DFT results

Q: What does HSEsol give for La4Ni3PtO10 [P-1] (-2% biaxial strain in the (001) plane)?
A: The magnetic moment per atom is 0.22 μB per atom.

Q: What does PBEsol give for B2 Ca1 O4 [Cccm, no. 66] (remark: without LO-TO splitting)?
A: The top zone-centre optical mode is 1236 cm⁻¹.

Task: estimate the MACE-MPA-0 (machine-learned potential) result for Al1 Cd1 Hf1 Pd1 [F-43m, no. 216].
Answer: atomic volume 18.0 Å3/atom

Task: estimate the r²SCAN result for Au4 Cu2 Y1 [I4/mmm, no. 139].
Answer: atomic volume 17.6 Å3/atom

Task: estimate the AM05 result for Ca2 N2 Ni1 [I4/mmm, no. 139] ([001], [110] shear strain component = +3.6%).
Answer: magnetic moment per atom 0.00 μB per atom

Task: estimate the HSE06 result for Ba2MgSe2F2 [P-4m2].
Answer: calculated band gap Eg 3.63 eV

Q: What does r²SCANh give for C5H5Cl3Zr [P21/m, no. 11] (under 1.5 GPa)?
A: The calculated Eg (direct) is 4.509 eV.

Task: estimate the PBEsol result for Co4 Ni1 Ru2 [R3m, no. 160].
Answer: mass per unit volume 10.35 g/cc, avg. NN distance rNN 2.466 Å, lattice parameter a 2.545 Å, c-axis length 42.61 Å and mean Ni-site bond distance (CN = 12) 2.531 Å

Task: estimate the PET-OMat-S (machine-learned potential) result for Hf1 Ni3 Pd1 Sb4 Zr2 [Pm, no. 6] ((001) biaxial strain, ε = +1.6%).
Answer: energy relative to the unstrained structure 4.306 meV atom⁻¹ and ⟨σ∥⟩ (tension positive) 2.143 GPa

Task: estimate the MS2 result for Cr1 Mn2 [Fd-3m, no. 227] (lattice fixed to that of WMn2) (remark: doubtful).
Answer: electronic density of states near the Fermi level (within about 0.2 eV) 0.506 states/eV per atom, spin polarization ratio near the Fermi energy 16.43 % and largest local magnetic moment (spin contribution) 2.831 Bohr magnetons

Q: What does PBEsol give for Ga6Al2P5Sb3 [R3m] (-1.6% biaxial strain in the (11-20) plane)?
A: The atomic volume is 22.8 Å3/atom.

Task: estimate the PBEsol result for LaAlF6 [Fm-3m] (+2% uniaxial strain along [110]) (remark: doubtful).
Answer: orientationally averaged effective hole mass (harmonic average) 5.514 m_e

Q: What does r²SCAN give for Cr5 Ge3 [I4/mcm, no. 140]?
A: The electronic density of states near the Fermi level (within about 0.4 eV) is 1.000 states/eV per atom.

Q: What does rSCAN give for Cu1 N2 Ti1 [Pnma, no. 62]?
A: The electronic density of states near the Fermi level (within about 0.4 eV) is 0.253 states/eV per atom.

Q: What does r²SCAN give for Na1 O5 P1 Zr1 [C2/c, no. 15] ((001) biaxial strain, ε = +1.2%)?
A: The distance from P to its farthest first-shell neighbor is 1.544 Å and the out-of-plane strain normal to (001) is -0.868 %.

Q: What does PBEsol give for As2 In5 N3 [I4/mmm, no. 139]?
A: The atomic volume is 17.5 Å3/atom.